Computed values

Crystal	Symmetry	Case	Method	Remark	Result
Hf2Pt2AlSb	I-42d, #122	-	DFT (PBEsol)	doubtful	mean electronic relative permittivity 16.62; mean lattice thermal conductivity at 300 K 14.33 W/(m K); lattice thermal conductivity across the c axis at 300 K 14.64 W/(m K); lattice thermal conductivity along the c axis at 300 K 13.71 W/(m K); mean lattice thermal conductivity at 300 K with a single isotope of each element 14.45 W/(m K); long-wavelength refractive index (mean over directions) 4.077
Mg3HgS4	P-43m, #215	-	rSCAN	-	mean electron effective mass 0.23 electron masses
LaScP2	P4/mmm	on the lattice of LaYP2	HSE06 hybrid DFT	-	density of states within about 0.2 eV of the Fermi level 0.031 states/eV per atom
LiBa2CuP2	P-6m2, #187	-	HSE06 hybrid DFT	doubtful: it includes the strain energy of another functional's geometry	formation energy -0.95 eV per atom